DFT results

When Ta<sub>3</sub>B<sub>4</sub> in Immm is calculated with r2SCAN+rVV10+SOC, the DOS near E<sub>F</sub> (about ±0.2 eV) is 0.253 states/eV per atom.

We ran HSE06 on Ni6SiSb in P4/mmm and found that its DOS near E<sub>F</sub> (about ±0.2 eV) is 0.303 states/eV per atom, its Hill-averaged shear modulus G<sub>H</sub> is 83.90 GPa, its modulus of elasticity (Hill average) is 221.8 GPa, its elastic tensor component C<sub>11</sub> is 300.2 GPa, its elastic tensor component C<sub>12</sub> is 156.6 GPa and its elastic tensor component C<sub>13</sub> is 163.4 GPa.

We ran PBEsol on SrMgAu<sub>2</sub>Ga<sub>2</sub> in P-3m1 and found that its DOS near E<sub>F</sub> (about ±0.2 eV) is 0.361 states/eV per atom, its Hill-averaged shear modulus G<sub>H</sub> is 32.24 GPa, its modulus of elasticity (Hill average) is 83.72 GPa, its elastic tensor component C<sub>11</sub> is 146.8 GPa, its elastic tensor component C<sub>12</sub> is 69.96 GPa and its elastic tensor component C<sub>13</sub> is 32.32 GPa.

When Hf<sub>2</sub>PdAg in Fm-3m is calculated with HSE06, the DOS near E<sub>F</sub> (about ±0.2 eV) is 0.908 states/eV per atom and the mean carrier speed at the Fermi energy is 4.386 10⁵ m/s.

We ran BLYP on ScRuNiIn in F-43m and found that its DOS near E<sub>F</sub> (about ±0.2 eV) is 0.424 states/eV per atom, its mean carrier speed at the Fermi energy is 3.448 10⁵ m/s, its Hill-averaged shear modulus G<sub>H</sub> is 44.57 GPa, its modulus of elasticity (Hill average) is 119.1 GPa, its elastic tensor component C<sub>11</sub> is 163.2 GPa and its elastic tensor component C<sub>12</sub> is 100.0 GPa.

We ran optB88-vdW on Y<sub>2</sub>CoCuC in P4/mmm (in the unit cell of Y<sub>2</sub>CoPdC) and found that its DOS near E<sub>F</sub> (about ±0.2 eV) is 0.407 states/eV per atom and its maximum local spin moment is 0.000 μB.

When RuNiAgAl<sub>2</sub> in I4mm ((001) in-plane biaxial strain of +2.25%, no out-of-plane cell relaxation) is calculated with HSE06, the DOS near E<sub>F</sub> (about ±0.2 eV) is 0.255 states/eV per atom.

When TaVGa2 in Amm2 (+1.6% biaxial strain in the (001) plane, other dimensions held) is calculated with MS-PBEl, the DOS near E<sub>F</sub> (about ±0.2 eV) is 0.347 states/eV per atom, the mean carrier speed at the Fermi energy is 3.386 10⁵ m/s, the elastic strain energy is 8.828 meV atom⁻¹ and the mean in-plane stress (negative in compression) is 5.561 GPa.

We ran r2SCAN+SOC on VNb<sub>4</sub> in C2/m and found that its DOS near E<sub>F</sub> (about ±0.2 eV) is 1.490 states/eV per atom.

When MgScCu<sub>4</sub> in F-43m (-2% uniaxial deformation along [111]) is calculated with PBEsol, the DOS near E<sub>F</sub> (about ±0.2 eV) is 0.530 states/eV per atom, the elastic strain energy is 3.516 meV atom⁻¹ and the uniaxial stress (tension positive) is -3.939 GPa.

When Cu3Au-type NbIr<sub>3</sub> (+1.5% biaxial strain parallel to (001)) is calculated with r2SCAN, the DOS near E<sub>F</sub> (about ±0.2 eV) is 0.362 states/eV per atom, the mean carrier speed at the Fermi energy is 6.364 10⁵ m/s, the elastic strain energy is 12.23 meV atom⁻¹ and the mean in-plane stress (negative in compression) is 8.528 GPa.

We ran PBEsol on LaPtCuGa in R3m and found that its DOS near E<sub>F</sub> (about ±0.2 eV) is 0.577 states/eV per atom, its mean carrier speed at the Fermi energy is 5.038 10⁵ m/s, its Hill-averaged shear modulus G<sub>H</sub> is 29.09 GPa, its modulus of elasticity (Hill average) is 78.78 GPa, its elastic tensor component C<sub>11</sub> is 153.2 GPa and its elastic tensor component C<sub>12</sub> is 72.85 GPa.

We ran r2SCAN on HfTiNbCu in P4mm (in the unit cell of HfTiNbAu) and found that its DOS near E<sub>F</sub> (about ±0.2 eV) is 1.250 states/eV per atom, its mean carrier speed at the Fermi energy is 3.206 10⁵ m/s, its unscreened plasma energy averaged over polarisation directions is 4.840 eV, its in-plane Drude plasma frequency is 5.234 eV, its c-axis Drude plasma frequency is 3.936 eV and its direction-averaged resistivity scaling figure of merit (ρ<sub>0λ</sub>) is 7.936 10⁻¹⁶ Ω m².

When Ta<sub>7</sub>Pt in I4/mmm (-1% uniaxial deformation along [100]) is calculated with BLYP, the DOS near E<sub>F</sub> (about ±0.2 eV) is 0.743 states/eV per atom, the elastic strain energy is 1.051 meV atom⁻¹ and the uniaxial stress (tension positive) is -1.790 GPa.

When Sn5Te in C2/m is calculated with BLYP, the DOS near E<sub>F</sub> (about ±0.2 eV) is 0.504 states/eV per atom.

When W<sub>5</sub>Pt in Cmmm is calculated with WC, the DOS near E<sub>F</sub> (about ±0.2 eV) is 0.878 states/eV per atom.

When HfCu<sub>2</sub> in P6/mmm (+0.75% biaxial strain parallel to (0001)) is calculated with r2SCAN+SOC, the DOS near E<sub>F</sub> (about ±0.2 eV) is 0.458 states/eV per atom, the mean carrier speed at the Fermi energy is 4.629 10⁵ m/s and the mean in-plane stress (negative in compression) is 2.046 GPa.

We ran WC on Re<sub>2</sub>CoSn<sub>3</sub> in Cmmm (in the unit cell of Mn<sub>2</sub>CoSn<sub>3</sub>) (remark: doubtful: the result may owe much to the strain of another method's geometry) and found that its DOS near E<sub>F</sub> (about ±0.2 eV) is 1.034 states/eV per atom, its spin polarization ratio near the Fermi energy is -38.78 % and its maximum local spin moment is 0.822 μB.

When Ti<sub>3</sub>Fe<sub>2</sub>Zn in P4/mmm (pressure: 2.5 GPa) is calculated with r2SCAN+rVV10, the DOS near E<sub>F</sub> (about ±0.2 eV) is 0.335 states/eV per atom.

We ran rVV10 on TiSTe in P-3m1 and found that its DOS near E<sub>F</sub> (about ±0.2 eV) is 0.551 states/eV per atom.

When TiAlSi in P-62m (in the unit cell of ScAlSi) is calculated with AM05, the DOS near E<sub>F</sub> (about ±0.2 eV) is 0.863 states/eV per atom.

We ran WC+SOC on WNi<sub>3</sub>Cd<sub>2</sub> in P4/mmm and found that its DOS near E<sub>F</sub> (about ±0.2 eV) is 0.578 states/eV per atom.

We ran PBEsol on Au<sub>2</sub>In<sub>3</sub> in P-3m1 (in the unit cell of Ir<sub>2</sub>In<sub>3</sub>) and found that its DOS near E<sub>F</sub> (about ±0.2 eV) is 0.349 states/eV per atom, its unscreened plasma energy averaged over polarisation directions is 7.060 eV, its in-plane Drude plasma frequency is 7.065 eV, its c-axis Drude plasma frequency is 7.048 eV, its direction-averaged resistivity scaling figure of merit (ρ<sub>0λ</sub>) is 11.22 10⁻¹⁶ Ω m² and its resistivity–mean free path product in the basal plane is 11.73 10⁻¹⁶ Ω m².

We ran r2SCAN on LaY2Sn in P4/mmm and found that its DOS near E<sub>F</sub> (about ±0.2 eV) is 1.246 states/eV per atom, its unscreened plasma energy averaged over polarisation directions is 4.071 eV, its in-plane Drude plasma frequency is 4.505 eV, its c-axis Drude plasma frequency is 3.021 eV, its direction-averaged resistivity scaling figure of merit (ρ<sub>0λ</sub>) is 12.51 10⁻¹⁶ Ω m² and its resistivity–mean free path product in the basal plane is 10.43 10⁻¹⁶ Ω m².

When Al<sub>2</sub>BiSe in R-3m is calculated with HSE06, the DOS near E<sub>F</sub> (about ±0.2 eV) is 0.288 states/eV per atom, the Hill-averaged shear modulus G<sub>H</sub> is 25.23 GPa, the modulus of elasticity (Hill average) is 66.78 GPa, the elastic tensor component C<sub>11</sub> is 97.75 GPa, the elastic tensor component C<sub>12</sub> is 48.35 GPa and the elastic tensor component C<sub>13</sub> is 46.34 GPa.

When CrNi<sub>3</sub> in Pm-3m (in the unit cell of CrIr<sub>3</sub>) is calculated with WC, the DOS near E<sub>F</sub> (about ±0.2 eV) is 1.664 states/eV per atom, the mean carrier speed at the Fermi energy is 1.686 10⁵ m/s, the spin polarization ratio near the Fermi energy is 83.94 % and the maximum local spin moment is 2.640 μB.

When V<sub>5</sub>Cr in P4/mmm (in the unit cell of Ta<sub>5</sub>Cr) is calculated with PBEsol (remark: doubtful), the DOS near E<sub>F</sub> (about ±0.2 eV) is 1.985 states/eV per atom, the maximum local spin moment is 1.350 μB and the spin polarization ratio near the Fermi energy is -20.92 %.

We ran HSE06 on ordered AlSb<sub>0.5</sub>As<sub>0.5</sub> in P4/mmm (-1.2% uniaxial deformation along [110]) and found that its DOS near E<sub>F</sub> (about ±0.2 eV) is 0.378 states/eV per atom, its elastic strain energy is 1.407 meV atom⁻¹ and its uniaxial stress (tension positive) is -1.986 GPa.

We ran LDA on D019 YAl3 in P63/mmc and found that its DOS near E<sub>F</sub> (about ±0.2 eV) is 0.340 states/eV per atom.

When GaAlNAs in P2221 (-2% biaxial strain in the (010) plane) is calculated with LDA (remark: doubtful: the average over energy may be far from the value at the Fermi level itself, and can even change the other way), the DOS near E<sub>F</sub> (about ±0.2 eV) is 0.175 states/eV per atom.

When Au<sub>5</sub>Sn in R32 (pressure: 15 GPa) is calculated with PBEsol, the DOS near E<sub>F</sub> (about ±0.2 eV) is 0.246 states/eV per atom.

We ran PBEsol on Mg<sub>6</sub>AgZn in I4/mmm and found that its DOS near E<sub>F</sub> (about ±0.2 eV) is 0.370 states/eV per atom, its Hill-averaged shear modulus G<sub>H</sub> is 15.91 GPa, its modulus of elasticity (Hill average) is 42.69 GPa, its elastic tensor component C<sub>11</sub> is 86.51 GPa, its elastic tensor component C<sub>12</sub> is 12.04 GPa and its elastic tensor component C<sub>13</sub> is 43.05 GPa.